Computed values

According to r2SCAN+U, monoclinic SrVF4 (C2/c) has an elastic constant (C11) of 120 GPa, an elastic constant (C12) of 40.0 GPa, an elastic constant (C13) of 53.6 GPa, an elastic constant (C22) of 90.7 GPa, an elastic constant (C23) of 57.0 GPa and an elastic constant (C33) of 135 GPa. According to r2SCAN meta-GGA, hexagonal InNb3S6 (P63/mcm) has an elastic constant (C11) of 178 GPa, an elastic constant (C12) of 47.0 GPa, an elastic constant (C13) of 20.6 GPa, an elastic constant (C33) of 27.7 GPa and an elastic constant (C44) of 26.4 GPa. At the r2SCAN+rVV10 level, CsTaI6 (C2/c) shows an elastic constant (C46) of -0.8 GPa. According to r2SCAN+rVV10, monoclinic CrPSe4 (C2/m) has an elastic constant (C46) of 0.5 GPa.